Calculated properties

Calculations on [RhCl6]³⁻ dissolved in water (octahedral, S = 0) with B3LYP-D4/C-PCM with no outer waters yield a Rh–Cl bond length of 2.416 Å.